Formula & Symmetry & Theory & Real part of the dielectric function at 633 nm & ε″(633 nm) \\
\hline
Zr3AuN & Pm-3m & r²SCAN & 6.5 & 22 \\
CsZnSbTe3 & Cmcm & r2SCAN+rVV10 & 12 & 4.5 \\
SrCu2Zn3 & Cmcm & r²SCAN & -13 & 9.8 \\
Ca3Ag3Zn8 & Immm & r²SCAN & -18 & 14 \\
Zr2As2TeSe & Imm2 & r²SCAN & 7.5 & 14 \\
Hf5PdSb3 & P63/mcm & r²SCAN & 2.3 & 22 \\
Sc3Co & Pnma & r²SCAN & 0.53 & 23 \\
Nb3Ru2Au & P4/mmm & r²SCAN & 0.98 & 31 \\